We ran HSE06 + spin-orbit coupling on electrons in CaBi3O6 (space group R-3) and found that its Seebeck coefficient (1e+18 cm⁻³ doping, 600 K) is 15 μV K⁻¹, its Seebeck coefficient (1e+19 cm⁻³ doping, 600 K) is 15 μV K⁻¹, its Seebeck coefficient (1e+20 cm⁻³ doping, 600 K) is 15 μV K⁻¹ and its Seebeck coefficient (1e+21 cm⁻³ doping, 600 K) is 23 μV K⁻¹.

When p-type carriers in beta-Zr2N2S is calculated with HSE06 + spin-orbit coupling, the Seebeck coefficient (1e+18 cm⁻³ doping, 600 K) is 483 μV K⁻¹, the Seebeck coefficient (1e+19 cm⁻³ doping, 600 K) is 288 μV K⁻¹ and the Seebeck coefficient (1e+20 cm⁻³ doping, 600 K) is 114 μV K⁻¹.

We ran r2SCAN + spin-orbit coupling on p-type carriers in AlSiP3 (space group Pnma, no. 62) (remark: The undoped crystal's own electrons and holes change the coefficient by 10 μV/K or more up to 10¹⁸ per cm³ at 600 K and up to 10¹⁹ at 900 K, and the second set's often at heavier doping and lower temperature too. Those values hang on the gap, and on giving electrons and holes the same relaxation time. r2SCAN usually makes a gap too narrow. HSE06 gives these bands a gap of 0.87 eV) and found that its Seebeck coefficient (1e+18 cm⁻³ doping, 600 K) is 442 μV K⁻¹, its Seebeck coefficient (1e+19 cm⁻³ doping, 600 K) is 389 μV K⁻¹, its Seebeck coefficient (1e+20 cm⁻³ doping, 600 K) is 197 μV K⁻¹ and its Seebeck coefficient (1e+21 cm⁻³ doping, 600 K) is 38 μV K⁻¹.

We ran r2SCAN + spin-orbit coupling on conduction electrons in silver(I) nitrate (space group Pbca, no. 61) and found that its Seebeck coefficient (1e+18 cm⁻³ doping, 600 K) is -655 μV K⁻¹, its Seebeck coefficient (1e+19 cm⁻³ doping, 600 K) is -458 μV K⁻¹, its Seebeck coefficient (1e+20 cm⁻³ doping, 600 K) is -266 μV K⁻¹ and its Seebeck coefficient (1e+21 cm⁻³ doping, 600 K) is -113 μV K⁻¹.

When conduction electrons in BaZrAs2O8 (space group C2/m, no. 12) is calculated with HSE06 + spin-orbit coupling, the Seebeck coefficient (1e+18 cm⁻³ doping, 600 K) is -628 μV K⁻¹, the Seebeck coefficient (1e+19 cm⁻³ doping, 600 K) is -430 μV K⁻¹, the Seebeck coefficient (1e+20 cm⁻³ doping, 600 K) is -232 μV K⁻¹ and the Seebeck coefficient (1e+21 cm⁻³ doping, 600 K) is -58 μV K⁻¹.

We ran HSE06 + spin-orbit coupling on p-type carriers in Zn3TeSe2 (space group Cc, no. 9) and found that its Seebeck coefficient (1e+18 cm⁻³ doping, 600 K) is 576 μV K⁻¹, its Seebeck coefficient (1e+19 cm⁻³ doping, 600 K) is 381 μV K⁻¹, its Seebeck coefficient (1e+20 cm⁻³ doping, 600 K) is 201 μV K⁻¹ and its Seebeck coefficient (1e+21 cm⁻³ doping, 600 K) is 75 μV K⁻¹.

We ran HSE06 + spin-orbit coupling on conduction electrons in ordered Cs0.5K0.5ClO4 (space group R-3m, no. 166) and found that its Seebeck coefficient (1e+18 cm⁻³ doping, 600 K) is -503 μV K⁻¹, its Seebeck coefficient (1e+19 cm⁻³ doping, 600 K) is -307 μV K⁻¹ and its Seebeck coefficient (1e+20 cm⁻³ doping, 600 K) is -130 μV K⁻¹.

We ran r2SCAN + spin-orbit coupling on p-type carriers in La4Ge3 (space group I-43d, no. 220) (remark: The undoped crystal's own electrons and holes change the coefficient by 10 μV/K or more up to 10¹⁹ per cm³ at 300 K, up to 10²⁰ at 600 K and up to 10²⁰ at 900 K, and the second set's often at heavier doping and lower temperature too. Those values, of which some even have their sign reversed, hang on the overlap, and on giving electrons and holes the same relaxation time. r2SCAN can close a real gap. HSE06 gives these bands no gap) and found that its Seebeck coefficient (1e+18 cm⁻³ doping, 600 K) is 39 μV K⁻¹, its Seebeck coefficient (1e+19 cm⁻³ doping, 600 K) is 50 μV K⁻¹, its Seebeck coefficient (1e+20 cm⁻³ doping, 600 K) is 93 μV K⁻¹ and its Seebeck coefficient (1e+21 cm⁻³ doping, 600 K) is 61 μV K⁻¹.

When p-type carriers in orthorhombic zinc germanium nitride is calculated with r2SCAN + spin-orbit coupling, the Seebeck coefficient (1e+18 cm⁻³ doping, 600 K) is 704 μV K⁻¹, the Seebeck coefficient (1e+19 cm⁻³ doping, 600 K) is 507 μV K⁻¹, the Seebeck coefficient (1e+20 cm⁻³ doping, 600 K) is 315 μV K⁻¹ and the Seebeck coefficient (1e+21 cm⁻³ doping, 600 K) is 149 μV K⁻¹.

We ran HSE06 + spin-orbit coupling on p-type carriers in Ba5Nb2O11 (space group C2/c, no. 15) and found that its Seebeck coefficient (1e+18 cm⁻³ doping, 600 K) is 705 μV K⁻¹, its Seebeck coefficient (1e+19 cm⁻³ doping, 600 K) is 507 μV K⁻¹, its Seebeck coefficient (1e+20 cm⁻³ doping, 600 K) is 308 μV K⁻¹ and its Seebeck coefficient (1e+21 cm⁻³ doping, 600 K) is 105 μV K⁻¹.

We ran HSE06 + spin-orbit coupling on electrons in SrTa4O11 (space group P6322) and found that its Seebeck coefficient (1e+18 cm⁻³ doping, 600 K) is -707 μV K⁻¹, its Seebeck coefficient (1e+19 cm⁻³ doping, 600 K) is -509 μV K⁻¹, its Seebeck coefficient (1e+20 cm⁻³ doping, 600 K) is -313 μV K⁻¹ and its Seebeck coefficient (1e+21 cm⁻³ doping, 600 K) is -130 μV K⁻¹.

When conduction electrons in MgBaS2 (space group Pmmn, no. 59) is calculated with r2SCAN + spin-orbit coupling, the Seebeck coefficient (1e+18 cm⁻³ doping, 600 K) is -500 μV K⁻¹, the Seebeck coefficient (1e+19 cm⁻³ doping, 600 K) is -304 μV K⁻¹ and the Seebeck coefficient (1e+20 cm⁻³ doping, 600 K) is -128 μV K⁻¹.

When p-type carriers in olivine YNaGeO4 is calculated with HSE06 + spin-orbit coupling, the Seebeck coefficient (1e+18 cm⁻³ doping, 600 K) is 761 μV K⁻¹, the Seebeck coefficient (1e+19 cm⁻³ doping, 600 K) is 562 μV K⁻¹, the Seebeck coefficient (1e+20 cm⁻³ doping, 600 K) is 364 μV K⁻¹ and the Seebeck coefficient (1e+21 cm⁻³ doping, 600 K) is 169 μV K⁻¹.

When electrons in Li2BaMg2Ge2 (space group R-3m) is calculated with HSE06 + spin-orbit coupling, the Seebeck coefficient (1e+18 cm⁻³ doping, 600 K) is -50 μV K⁻¹, the Seebeck coefficient (1e+19 cm⁻³ doping, 600 K) is -59 μV K⁻¹, the Seebeck coefficient (1e+20 cm⁻³ doping, 600 K) is -109 μV K⁻¹ and the Seebeck coefficient (1e+21 cm⁻³ doping, 600 K) is -54 μV K⁻¹.

We ran r2SCAN + spin-orbit coupling on conduction electrons in Mo5Cu4O17 (space group P-1, no. 2) (remark: The undoped crystal's own electrons and holes change the coefficient by 10 μV/K or more up to 10¹⁸ per cm³ at 600 K and up to 10¹⁹ at 900 K, and the second set's often at heavier doping and lower temperature too. Those values hang on the gap, and on giving electrons and holes the same relaxation time. r2SCAN usually makes a gap too narrow. HSE06 gives these bands a gap of 1.66 eV; The electrons are so heavy that they may hop rather than move in bands, which the calculation assumes) and found that its Seebeck coefficient (1e+18 cm⁻³ doping, 600 K) is -666 μV K⁻¹, its Seebeck coefficient (1e+19 cm⁻³ doping, 600 K) is -535 μV K⁻¹, its Seebeck coefficient (1e+20 cm⁻³ doping, 600 K) is -338 μV K⁻¹ and its Seebeck coefficient (1e+21 cm⁻³ doping, 600 K) is -146 μV K⁻¹.

When conduction electrons in BiGaNi2Hf2 (space group I-42d, no. 122) is calculated with HSE06 + spin-orbit coupling, the Seebeck coefficient (1e+18 cm⁻³ doping, 600 K) is -271 μV K⁻¹, the Seebeck coefficient (1e+19 cm⁻³ doping, 600 K) is -375 μV K⁻¹, the Seebeck coefficient (1e+20 cm⁻³ doping, 600 K) is -210 μV K⁻¹ and the Seebeck coefficient (1e+21 cm⁻³ doping, 600 K) is -72 μV K⁻¹.

We ran r2SCAN + spin-orbit coupling on conduction electrons in barium orthovanadate (space group R-3m, no. 166) and found that its Seebeck coefficient (1e+18 cm⁻³ doping, 600 K) is -764 μV K⁻¹, its Seebeck coefficient (1e+19 cm⁻³ doping, 600 K) is -565 μV K⁻¹, its Seebeck coefficient (1e+20 cm⁻³ doping, 600 K) is -367 μV K⁻¹ and its Seebeck coefficient (1e+21 cm⁻³ doping, 600 K) is -172 μV K⁻¹.

We ran r2SCAN + spin-orbit coupling on electrons in CaPdBN (space group P4/nmm) (remark: The undoped crystal's own electrons and holes change the coefficient by 10 μV/K or more up to 10²⁰ per cm³ at 300 K, up to 10²¹ at 600 K and up to 10²¹ at 900 K, and the second set's often at heavier doping and lower temperature too. Those values hang on the overlap, and on giving electrons and holes the same relaxation time. r2SCAN can close a real gap. HSE06 gives these bands no gap) and found that its Seebeck coefficient (1e+18 cm⁻³ doping, 600 K) is -8 μV K⁻¹, its Seebeck coefficient (1e+19 cm⁻³ doping, 600 K) is -9 μV K⁻¹, its Seebeck coefficient (1e+20 cm⁻³ doping, 600 K) is -18 μV K⁻¹ and its Seebeck coefficient (1e+21 cm⁻³ doping, 600 K) is -64 μV K⁻¹.

We ran HSE06 + spin-orbit coupling on electrons in LaTiNbO6 (space group C2) and found that its Seebeck coefficient (1e+18 cm⁻³ doping, 600 K) is -790 μV K⁻¹, its Seebeck coefficient (1e+19 cm⁻³ doping, 600 K) is -592 μV K⁻¹, its Seebeck coefficient (1e+20 cm⁻³ doping, 600 K) is -394 μV K⁻¹ and its Seebeck coefficient (1e+21 cm⁻³ doping, 600 K) is -200 μV K⁻¹.

We ran HSE06 + spin-orbit coupling on conduction electrons in magnesium niobate (space group C2/m, no. 12) and found that its Seebeck coefficient (1e+18 cm⁻³ doping, 600 K) is -815 μV K⁻¹, its Seebeck coefficient (1e+19 cm⁻³ doping, 600 K) is -616 μV K⁻¹, its Seebeck coefficient (1e+20 cm⁻³ doping, 600 K) is -418 μV K⁻¹ and its Seebeck coefficient (1e+21 cm⁻³ doping, 600 K) is -223 μV K⁻¹.

When conduction electrons in BaGa2P4O14 (space group P-1, no. 2) is calculated with r2SCAN + spin-orbit coupling, the Seebeck coefficient (1e+18 cm⁻³ doping, 600 K) is -502 μV K⁻¹, the Seebeck coefficient (1e+19 cm⁻³ doping, 600 K) is -306 μV K⁻¹ and the Seebeck coefficient (1e+20 cm⁻³ doping, 600 K) is -130 μV K⁻¹.

We ran HSE06 + spin-orbit coupling on conduction electrons in Mg3Ba2F10 (space group C2/m, no. 12) and found that its Seebeck coefficient (1e+18 cm⁻³ doping, 600 K) is -495 μV K⁻¹, its Seebeck coefficient (1e+19 cm⁻³ doping, 600 K) is -300 μV K⁻¹ and its Seebeck coefficient (1e+20 cm⁻³ doping, 600 K) is -126 μV K⁻¹.

When conduction electrons in AgLaBaSeS2 (space group Cmcm, no. 63) is calculated with r2SCAN + spin-orbit coupling, the Seebeck coefficient (1e+18 cm⁻³ doping, 600 K) is -584 μV K⁻¹, the Seebeck coefficient (1e+19 cm⁻³ doping, 600 K) is -386 μV K⁻¹, the Seebeck coefficient (1e+20 cm⁻³ doping, 600 K) is -196 μV K⁻¹ and the Seebeck coefficient (1e+21 cm⁻³ doping, 600 K) is -56 μV K⁻¹.

We ran HSE06 + spin-orbit coupling on conduction electrons in ZnBa2SbN (space group P21/m, no. 11) and found that its Seebeck coefficient (1e+18 cm⁻³ doping, 600 K) is -654 μV K⁻¹, its Seebeck coefficient (1e+19 cm⁻³ doping, 600 K) is -456 μV K⁻¹, its Seebeck coefficient (1e+20 cm⁻³ doping, 600 K) is -260 μV K⁻¹ and its Seebeck coefficient (1e+21 cm⁻³ doping, 600 K) is -90 μV K⁻¹.